Computed values

crystal & symmetry & theory & largest atomic moment [μB] & magnetisation [T] & lead of parallel spins over the best other order [meV per magnetic atom] \\
\hline
Y3CuO6 & Ia-3, cubic & DFT-r2SCAN & 0.97 & 0.00 & -1 \\
PdSnF6 & R-3 & DFT-r2SCAN & 1.46 & 0.00 & -5 \\